Calculations on tetragonal SnO$_{2}$ (P42/mnm) with 4.17% of the Sn atoms replaced by Ti (1.1×10²¹ cm⁻³) (neutral dopants on a regular lattice, r2SCAN cell of the dopant-free crystal, SOC off) with LAK on r2SCAN geometries (remark: the same calculation in HSE06 missed its lab check) yield a calculated change in the band gap on doping (between the host-like band edges) of 0.097 eV.

With rev-vdW-DF2//r2SCAN+rVV10, we obtain for H2O adsorbed on GaAs(100)-(2×2), ending in As-S pairs (molecular adsorption, coverage 0.78 nm⁻²) (remark: not checked against measurements) an adsorption energy (negative if bound) of -0.39 eV.

With r2SCAN meta-GGA, we obtain for cubic SrTl intermetallic in Pm$\bar{3}$m a lattice constant a of 4.065 Å. Experiment gives SrTl (Pm-3m) a = 4.032 Å (CsCl type (B2), X-ray diffraction).

Calculations on the reaction H2* → 2 H* on Ru(0001) precovered with 1.3 dmbd per nm² (1.59 nm² cell, dmbd: 2,3-dimethylbutadiene) with RPBE//rev-vdW-DF2 (remark: not checked against measurements) yield a reaction energy (each species adsorbed separately) of -0.76 eV.

With dielectric-dependent range-separated hybrid r2SCAN, we obtain for Nb on Zr's site in free-standing monolayer 1T-ZrSe2 (remark: depends on the cell's size; such values missed their lab check) a transition level above valence band (-1/-2) of 1.67 eV, a transition level below conduction band (-1/-2) of 0.15 eV and a transition level relative to the vacuum level (-1/-2) of -4.83 eV.

Calculations on a vacancy of O next to a vacancy of Si in HfSiO4 in I41/amd (charge -2) with r2SCAN meta-GGA yield a Bader charge of O (one atom 2.0 Å from the defect's centre) of -1.17 e, a Bader charge of O (mean over 2 atoms 2.2 Å from the defect's centre) of -1.19 e, a Bader charge of Hf (one atom 2.6 Å from the defect's centre) of 2.67 e, a Bader charge of O (mean over 5 atoms 3.0 Å from the defect's centre) of -1.48 e, a Bader charge of Hf (one atom 3.0 Å from the defect's centre) of 2.69 e and a Bader charge of Hf (one atom 3.2 Å from the defect's centre) of 2.69 e.

With r2SCAN-D4//ωB97X-D3(BJ), we obtain for the gas-phase dissociative electron attachment e⁻ + BMe2(NCO) → BMe2 + NCO⁻ (remark: not checked against measurements) a thermochemical threshold energy at 0 K of 2.28 eV.

Calculations on an O atom (bonded to 1 Ga and 2 Zn; 2.62 Å from the defect) at interstitial H (charge -1; as H on metal; nearest metals Zn at 1.6 Å, In at 2.1 Å, Zn at 2.1 Å, Ga at 3.0 Å and In at 3.2 Å) in amorphous InGaZnO$_{4}$ with a low mass density of 4.75 g cm⁻³ with HSE06 on r2SCAN geometries (remark: such values missed their lab check; a learned potential made the glass; usually not the lowest form at this charge) yield a quadrupole coupling C_Q of ¹⁷O of 5.85 MHz.

With r2SCAN with semicore states, we obtain for a Ga atom (bonded to 4 O at 1.85 to 1.90 Å) (the higher in coupling of 2 such) in amorphous Ga$_{2}$O$_{3}$ (a-Ga$_{2}$O$_{3}$) (quenched sample no. 2, free of defects) (remark: such values missed their lab check; a learned potential made the glass; the sign means little, as η is near 1) a quadrupole coupling C_Q of ⁷¹Ga of 18.7 MHz.

Calculations on P(CH3)3 adsorbed on Al-terminated θ-CuAl2(001) precovered with 10.9 Al per nm² (simulation cell of 1.46 nm² in the surface plane) with rev-vdW-DF2 yield a net Bader charge on the adsorbate of -0.06 e, a work function change on adsorption of -1.02 eV and a highest harmonic wavenumber of the adsorbate of 3033 cm-1.

With scalar-relativistic ωB97M-V, we obtain for a single gas-phase pair of neutral He and Br atoms (ΔE = E$_{pair}$ − ΣE_atom, lowest electronic state identified) (remark: not checked against measurements) an interaction energy (0.7 Å apart) of 62.39 eV, an interaction energy (0.8 Å apart) of 38.71 eV, an interaction energy (0.9 Å apart) of 25.26 eV, an interaction energy (1 Å apart) of 17.29 eV, an interaction energy (1.1 Å apart) of 12.06 eV and an interaction energy (1.2 Å apart) of 8.500 eV.

Calculations on hexagonal platinum copper boride Pt$_{9}$Cu$_{3}$B$_{5}$ in P$\bar{6}$2m (geometry optimized at the r²SCAN level) with r2SCAN + Boltzmann transport with a constant mean free path (remark: this method missed its lab check; the mean Hall coefficient's sign depends on the scattering that is assumed; the bands' parts of the mean Hall coefficient nearly cancel, so unequal scattering could change even its sign; so anisotropic that a polycrystal's value can lie far from the mean) yield an ordinary weak-field Hall coefficient at 295 K (negative if electron-like) (field along a) of -7.26 ×10⁻¹⁰ m³/C, an ordinary weak-field Hall coefficient at 295 K (negative if electron-like) (field along c) of 6.30 ×10⁻¹⁰ m³/C and an ordinary weak-field Hall coefficient at 295 K (negative if electron-like) (averaged over directions) of -2.74 ×10⁻¹⁰ m³/C.

With r2SCAN+rVV10, we obtain for a Cl atom (in Cl4HOSi2; bonded to Si; one of 4 alike) of the adsorbed product of the step O-Si(SiCl3)Cl2* + H2O → O-Si(SiCl3)Cl(OH)* + HCl (earlier: Si2Cl6 binds at O-H and loses Cl as HCl; SiCl3 = trichlorosilyl) on silanol-terminated SiO$_{2}$ (α-cristobalite, (101) face) with 4.9 single ≡Si–OH sites per nm² (at a coverage of 0.61/nm²) (remark: the product may have lower forms) a bond length Cl-Si of 2.03 Å and a height above the adsorbate-free surface's top heavy atom of 4.8 Å.

With PBEsol ΔSCF on r2SCAN+rVV10 geometries, we obtain for a surface O atom (bonded to 2 Hf, and to C of the adsorbate; level with the adsorbate-free surface's top heavy atom) beside intact adsorbed Mo(CO)6 on bare monoclinic HfO2(-111) (coverage 0.76 per nm²) (remark: its lab check passed, but had no case like this) a core-level O 1s binding energy (from the vacuum level of the adsorbate-free surface, calibrated to one measured line) of 536.74 eV and a core-level O 1s binding-energy shift (relative to the substrate's own line) of 1.09 eV.

With r2SCAN meta-GGA, we obtain for an In atom (bonded to 6 O at 2.14 to 2.25 Å) in amorphous In-Ga oxide (In:Ga = 3:1) (defect-free, quenched sample 1) (remark: such values missed their lab check, which had only other elements; a learned potential made the glass) a quadrupole coupling C_Q of ¹¹⁵In of 166 MHz and a field-gradient asymmetry η of 0.48.

Calculations on the ligand transfer F* + TiCl4 → Cl* + TiFCl3, which hands Cl to a top La atom (originally bonded to 9 F) on LaF$_{3}$ surface with (0001) orientation (lateral cell area of 1.33 nm²) with transition-state theory on rev-vdW-DF2//r2SCAN+rVV10 (remark: r2SCAN+rVV10 missed its lab check on barriers; a higher saddle may lie on the way; other bonds change too; the products lie above the transition state; the saddle may be that of another motion) yield a log10 of the rate of crossing the barrier in s⁻¹ (from the gas at 1 Torr, per free site, 350 °C) of 4.2, a log10 of the rate constant of crossing the barrier in s⁻¹ (from the adsorbed state, 150 °C) of 7.2, a log10 of the rate constant of crossing the barrier in s⁻¹ (from the adsorbed state, 250 °C) of 8.1 and a log10 of the rate constant of crossing the barrier in s⁻¹ (from the adsorbed state, 350 °C) of 8.8.